DFT results

PBEsol gives Mo3GeSi5 in Fmm2 a D$_{calc}$ of 6.83 g/cc, a ΔE vs. competing phases of 15 meV per atom and a DOS(E$_{F}$) of 0.08 per eV per atom.

r2SCAN predicts that InNb2O4F2 in I41/amd has an RMS Fermi velocity v$_{F}$,rms of 2.41 10⁵ m/s.